First-principles data

| Formula | Symmetry | System | Method | Remark | Result |
|---|---|---|---|---|---|
| HfO2(-111) (monoclinic, clean surface) | - | Cl atom (bonded to Ta; Cl-Ta 2.31 Å; one of 2 alike) of intact adsorbed TaCl5, surface concentration Γ = 0.76 nm⁻² | HSE06 ΔSCF on r2SCAN+rVV10 geometries | not checked against measurements | core-level Cl 2p3/2 binding-energy shift (relative to Cl bonded to Ta in gaseous TaCl5, a mean over 5 such atoms) -1.74 eV |
| adsorbed H atom on the Cu(100) surface | - | H coverage 15.4 atoms/nm² (9 per cell), most weakly bound adatom at its most stable site, the rest staying adsorbed | rev-vdW-DF2 | - | height of H above the clean surface's top atoms 0.67 Å; distance from H to the nearest Cu 1.86 Å; distance from H to the nearest other H of the layer 2.55 Å; Bader charge of H -0.24 e |
| regular O atom near the interface of Al2O3 on cation-terminated In0.5Ga0.5As(001) | - | 0.6 Å into the amorphous Al2O3 from interface 1, the upper cation-terminated (001) face of In0.5Ga0.5As against Al2O3, total charge +1, reaction: H in a bond of the channel → H on the interface's O | HISS + transition-state theory with a kT/h prefactor | one path at one site in one model; the bonds that change differ from those named; not checked against measurements | log10 of the zero-point-corrected reverse rate per second (at 125 °C) 1.0; log10 of the zero-point-corrected reverse rate per second (at 400 °C) 6.1 |
| hydroxylated α-cristobalite SiO2(101) (single silanols, 4.9 OH/nm²) | - | band of the Si-O stretch of OH bonded to Hf and Si (one mode per cell) at the reacting site after the step O-HfI3* + H → O-HfI2* + HI (earlier: HfI4 binds at O-H and loses I as HI), A_cell = 1.6 nm² | r2SCAN+rVV10 | not checked against measurements; the product may have lower forms; less sure, as it couples to atoms that were held | infrared intensity (per cell, field normal to the surface) 45 km/mol |
| am-InGaZnO4 | - | O atom (neighbours Ga at 1.79 Å (which has 3 O), Zn at 1.93 Å (4 O), Zn at 2.08 Å (3 O); 2.2 Å from the defect) at an O vacancy holding one H (charge 0; as H on metal; the missing O was bonded to 2 Ga and 2 Zn; nearest metals Zn at 1.7 Å, Zn at 2.0 Å, Ga at 2.2 Å, Ga at 2.4 Å and Zn at 3.4 Å) | LAK on r2SCAN geometries | a learned potential made the glass; this form is never the stable one in HSE06 | net s spin on the atom (in its PAW sphere) 0.005 electrons; net p spin on the atom (in its PAW sphere) 0.083 electrons |
| AlN(0001) with 3/4 ML of F (1 ML = one per top-layer Al atom) | - | surface Al atom (bonded to 3 N, and to F of the adsorbate; 1.8 Å below the adsorbate-free surface's top heavy atom) beside intact adsorbed HF, surface concentration Γ = 1.00 nm⁻² | r2SCAN+rVV10 | the slab has an unscreened polarization field; partly dissociated, with a bond stretched by over 18%; a bond of the surface opens | shortest bond length Al-N 1.88 Å; longest bond length Al-N 1.89 Å; bond length Al-F (to the adsorbate) 1.77 Å |
| InAl3As4 | P-43m | interstitial Cr, an ordered alloy | DD-RSH-CAM | a lower state may be missing; a less sure level; a charge may not be stable; this method missed its lab check on levels | emission width at 300 K (electron capture at charge +2) 0.24 eV |
| OH-covered wurtzite ZnO(0001) with 5.6 bridging OH groups per nm² | - | reaction O-H* + Ta(NMe2)5 → O-Ta(NMe2)4* + HNMe2 (first ligand exchange), lateral cell area of 1.08 nm² | rev-vdW-DF2//r2SCAN+rVV10 | r2SCAN+rVV10 missed its lab check on barriers; the polar slab has an unscreened field | activation barrier (from the adsorbed state) 0.18 eV; transition-state energy (relative to the separated reactants) -0.98 eV; reverse barrier (from the adsorbed products) 0.11 eV |
| reaction Ru(chd)(CO)3* → Ru(cyclo[CH2CHCHCHCHCH])(CO)3* + H* on Ru(10-15) precovered with 11.8 H per nm² | - | 1.69 nm² cell, chd: 1,3-cyclohexadiene | r2SCAN+rVV10//rev-vdW-DF2 | the same calculation in rev-vdW-DF2 missed its lab check on clean surfaces' barriers; it binds differently on the clean surface | energy of the transition state less that on the clean surface, both relative to the gas 1.72 eV |
| amorphous In-Ga-Zn-O (In:Ga:Zn = 2:1:2) | - | Ga atom (bonded to 4 O; 3.36 Å from the defect) at interstitial H (charge -1; as H on metal; nearest metals Ga at 1.6 Å, Ga at 1.9 Å, Zn at 3.1 Å, In at 3.1 Å and Ga at 3.4 Å) | DFT-r2SCAN | such values missed their lab check; a learned potential made the glass; usually not the lowest form at this charge; includes a lasting rearrangement of the glass | quadrupole coupling C_Q of ⁷¹Ga -19.1 MHz; field-gradient asymmetry η 0.18 |
| zinc-blende GaAs | - | point defect F_As, C2v-symmetric defect, net charge +2 | RPBE at r2SCAN's lattice | - | mean distance from F to 2 Ga neighbours (for the defect's F, 64-site cell, one k-point) 2.114 Å |
| theta-Al2O3 | - | Mg_Al–Hf_Al pair, charge +1, spin 1/2, on the Al site with 6 O at a mean 1.93 Å and the Al site with 6 O at a mean 1.93 Å, about C1 symmetry, nucleus: Hf with 6 O at 1.96 to 2.16 Å, part of the defect, 4.69 Å from the atom with the most spin | r2SCAN on HSE06 geometries | HSE06, which gave the structure, may spread the hole too far | net spin on the atom (in its Voronoi cell) 0.000 electrons |
| HfZrO4 | No. 7 | Ta_Hf–Ga_Hf pair, polar orthorhombic phase, Hf and Zr in alternate (001) planes, charge +1, spin 1/2, about C1 symmetry, nucleus: Zr with 7 O at 2.01 to 2.35 Å, 2.35 Å from the atom with the most spin | DD-PBE0 on HSE06 geometries | a lower, rearranged state exists | quadrupole coupling eQVzz/h of ⁹¹Zr -46.1 MHz; net spin on the atom (in its Voronoi cell) -0.008 electrons |
| hexagonal La2O3 | P-3m1 | Ni on La's site, charge +1, spin 2, about Cs symmetry, nucleus: Ni with 4 O at 1.86 to 1.93 Å, part of the defect and with the most spin | PBEsol on HSE06 geometries | a lower, rearranged state exists | net spin on the atom (in its Voronoi cell) 1.871 electrons |
| dissociation of adsorbed CH3CH2OH into adsorbed CH2CH2OH and H on CH2CHCH2-precovered Mo(110) (2.7 CH2CHCH2 per nm²) | - | lateral cell area: 1.12 nm² | rev-vdW-DF2 | - | C-H distance in the transition state (breaking bond) 1.47 Å; magnitude of the transition state's imaginary frequency (rigid slab) 1092 cm-1; net Bader charge on the adsorbate in the transition state -0.39 e; zero-point correction to the forward barrier -0.17 eV |
| monoclinic ZrO2 | P21/c | Sr on Zr's site next to a vacancy of O, charge -1, spin 1/2, on the O site with 3 Zr at a mean 2.09 Å, about C1 symmetry, nucleus: O with 4 Zr at 2.10 to 2.28 Å, 5.54 Å from the atom with the most spin | r2SCAN on HSE06 geometries | - | quadrupole coupling eQVzz/h of ¹⁷O -0.74 MHz; net spin on the atom (in its Voronoi cell) 0.011 electrons |
| diamond cubic Si | No. 227 | point defect S_Si, charge q = 0, n_def = 1×10²⁰ cm⁻³ | PBEsol (partly with r2SCAN force constants) + T-matrix and Boltzmann transport | the same calculation in r2SCAN missed its lab check; rough, as its electronic state depends on the k-points; the force constants are rough; sensitive to a small gap between the defect's levels | mean phonon-defect scattering rate from the mass change alone (1 THz) 0.00066 ns⁻¹; mean phonon-defect scattering rate from the mass change alone (1.5 THz) 0.0037 ns⁻¹; mean phonon-defect scattering rate from the mass change alone (2 THz) 0.014 ns⁻¹; mean phonon-defect scattering rate from the mass change alone (3 THz) 0.19 ns⁻¹; mean phonon-defect scattering rate from the mass change alone (4 THz) 1.0 ns⁻¹; mean phonon-defect scattering rate from the mass change alone (6 THz) 1.0 ns⁻¹ |
| beta-Ga2O3 | - | In_Ga–Ca_Ga pair, charge +1, spin 1, on the Ga site with 6 O at a mean 2.00 Å and the Ga site with 6 O at a mean 2.00 Å, about C1 symmetry, nucleus: Ga with 4 O at 1.80 to 1.91 Å, 1.91 Å from the atom with the most spin | DD-PBE0 on HSE06 geometries | the isotropic part lacks core polarization | isotropic ⁶⁹Ga hyperfine coupling a -37.4 MHz; axial ⁶⁹Ga hyperfine coupling b (A∥ = a + 2b) 0.96 MHz |
| GeSe2 in non-crystalline form | - | reaction Ge-Se + H2 → Ge-H + H-Se of one molecule with one Ge-Se bond, at one typical 2.36 Å bond of the attacked GeSe4 unit, leaving Se shared by 2 Ge with a bond angle of 102°, product-state values | r2SCAN+rVV10 | a learned potential made the glass | distance from the attacked Ge to the leaving Se 3.20 Å; distance from the attacked Ge to the molecule's attacking H 1.53 Å; distance from the molecule's attacking H to the transferred H 2.43 Å; distance from the leaving Se to the transferred H 1.47 Å |
| reaction HCOOH* → HCOO* + H* on Rh(111) precovered with 1.3 hfac per nm² | - | 1.57 nm² cell, hfac: hexafluoroacetylacetonate | harmonic transition-state theory on RPBE//rev-vdW-DF2 | - | log10 of the forward rate constant in s⁻¹ (200 °C) 8.7; log10 of the forward rate constant in s⁻¹ (300 °C) 9.4; log10 of the forward rate constant in s⁻¹ (400 °C) 10.0; log10 of the backward rate constant in s⁻¹ (300 °C, per site at unit coverages) 5.6 |
| F on O's site in amorphous In-Ga-Zn oxide (In:Ga:Zn = 2:3:1) | - | mean over sites | DFT-HSE06 | a learned potential made the glass; not checked against measurements; some of the neutral vacancies are shallow in r2SCAN, and may ionise in a larger cell | Fermi level, counted upwards from the conduction band minimum, at which the ion takes two electrons and parts into a neutral O vacancy and a distant ion (charge +1) 0.43 eV |
| gaseous Ir(thd)(CO)2 | - | name: dicarbonyl(2,2,6,6-tetramethyl-3,5-heptanedionato)iridium | G0W0@ωB97X-D3(BJ)//ωB97X-D3(BJ) | not checked against measurements | binding energy of occupied level 7 (counted from the highest, with levels of like energy grouped) 11.5 eV; binding energy of occupied level 8 (counted from the highest, with levels of like energy grouped) 12.0 eV; binding energy of occupied level 9 (counted from the highest, with levels of like energy grouped) 12.9 eV; binding energy of occupied level 10 (counted from the highest, with levels of like energy grouped) 13.1 eV; binding energy of occupied level 11 (counted from the highest, with levels of like energy grouped) 13.2 eV; binding energy of occupied level 12 (counted from the highest, with levels of like energy grouped) 13.3 eV |
| chd adsorbed on Ir(111) precovered with 1.9 (Cp) per nm² | - | 1.61 nm² cell, chd: 1,3-cyclohexadiene | RPBE//rev-vdW-DF2 | the same calculation in rev-vdW-DF2 missed its lab check on clean surfaces; the layer has a lower arrangement that the search missed | adsorption energy (negative if bound) -0.20 eV |